Simulation summary

crystal & symmetry & theory & E_form [eV/atom] \\
\hline
Li5Hf2B2 & P-6m2 & DFT (PBE) & -0.26 \\